DFT results

Formula & Space group & Theory & Average plasma frequency ωp [eV] \\
\hline
Ga₄Si & I4/m & r2SCAN, from the Fermi surface & 11.04 \\
L12 Cu₃Al & Pm3̄m & r2SCAN, from the Fermi surface & 9.27 \\
Cs₄Pd & P6̄m2 & r2SCAN+rVV10, from the Fermi surface & 1.89 \\
Ba2HgSbO6 & Fm-3m & r2SCAN+rVV10, from the Fermi surface & 2.87 \\
La₅Rh₃ & P4/ncc & r2SCAN, from the Fermi surface & 1.73 \\
GeAs3 & R-3m & r2SCAN, from the Fermi surface & 4.44 \\
Hf₂CO & P4/mmm & r2SCAN, from the Fermi surface & 7.13 \\
Ag₃SeS₂ & I4̄m2 & r2SCAN, from the Fermi surface & 4.68 \\